Simulation summary

corundum (Al2O3), C atom occupying an Al lattice site neighboring a La atom occupying an Al lattice site, charge -1, atom: C with 2 O at 1.36 to 1.38 Å and 1 La at 2.93 Å, part of the defect
functional: r²SCAN ΔSCF
remark: such values missed their lab check
initial-state C 1s binding-energy shift with respect to the C_Al defect with charge +1: -5.05 eV

bare Cu(111), C atom (in a molecule with no bond to the surface; bonded to H and 2 C; one of 2 alike) of intact adsorbed pyrrole, coverage 1.14 per nm²
functional: r²SCAN ΔSCF on r²SCAN+rVV10 geometries
remark: not checked against measurements
initial-state part of the C 1s shift (relative to C bonded to H and 2 C in gaseous pyrrole, after adding the adsorbate-free surface's work function): 2.13 eV